Computed values

Q: What does r²SCAN give for a Ga atom (bonded to 4 O; 3.45 Å from the defect) at interstitial H (charge -1; as H on metal; nearest metals In at 1.7 Å, Ga at 2.7 Å, Zn at 3.0 Å, Zn at 3.3 Å and Ga at 3.5 Å) in InGaZnO4 in a low-density amorphous state at 5.24 g/cm³ (remark: not checked against measurements; a learned potential made the glass; usually not the lowest form at this charge; without the cell's charged background, about 0.2 eV higher per unit of positive charge; with the core hole its sign may differ)?
A: The initial-state contribution to the Ga 1s binding energy shift from the average over Ga atoms in the defect-free film is -0.36 eV and the initial-state ΔBE(Ga 1s) vs. the same atom without the defect is 0.03 eV.

Task: estimate the r²SCAN result for a Ga atom (bonded to 4 O; 2.25 Å from the defect) at an O vacancy holding two H (charge +2; as one H on metal and a hydroxyl; the missing O was bonded to 3 Ga; nearest metals Ga at 1.8 Å, Ga at 1.9 Å, Ga at 2.2 Å, Ga at 2.8 Å and Ga at 2.9 Å) in amorphous Ga2O3 (remark: not checked against measurements; a learned potential made the glass; without the cell's charged background, about 0.2 eV higher per unit of positive charge; with the core hole its sign may differ).
Answer: initial-state contribution to the Ga 1s binding energy shift from the average over Ga atoms in the defect-free film 0.35 eV and initial-state ΔBE(Ga 1s) vs. the same atom without the defect 0.23 eV